First-principles data

| formula | space group | case | theory | result |
|---|---|---|---|---|
| hexagonal MgScAu2 | P6_3/mmc | - | DFT-PBEsol | resistivity ρ at 300 K 21.8 micro-ohm cm |
| rhombohedral Al5AsSb4 | R3m | - | DFT-HSE06 | CBM effective mass 0.15 m₀ |
| monoclinic Sc3Se2S2 | C2/m | +3% biaxial strain in the (001) plane | DFT-PBEsol | mean atomic volume 21.3 Å³/atom |
| tetragonal MgAlIn2 | I-4m2 | -1.5% biaxial strain in the (001) plane | DFT-r2SCAN | lattice strain Δd/d0 of the (001) planes 1.581 % |
| orthorhombic SiGeO4 | Pnc2 | - | N12-SX | computed minimum direct energy gap 5.902 eV |
| monoclinic CsH2N | P2_1/m | - | WC | mean atomic volume 17.0 Å³/atom |
| tetragonal Ag2BrI | P4_2cm | - | evGW@r2SCAN | computed minimum direct energy gap 3.925 eV |
| trigonal ScInAl2O6 | P-3m1 | at 4 GPa | DFT-HSE06 | computed minimum direct energy gap 5.034 eV |
| monoclinic AlB2N3 | Cm | - | DFT-HSE06 | computed bandgap 4.02 eV |
| Sr2ZrTiO6 | C2/m | - | HSE06+BSE | lowest direct exciton binding energy 0.650 eV; n_BSE(589 nm) 2.283 |
| AgHg2AlTe4 | I-42m | - | DFT-PBEsol | ΔEf -0.22 eV/atom |
| trigonal Mo2ZrCN2 | P3m1 | - | LDA (VWN) | DOS within ~0.2 eV of EF 0.506 states/eV per atom |